DD-r2SCAN run on hafnon (hafnium orthosilicate), pair made of yttrium at the hafnium position and yttrium at the hafnium position, lowest-energy configuration for each charge state (remark: not checked against measurements) finished: relaxation volume ΔV_rel of the 0 charge state = 18.9 Å³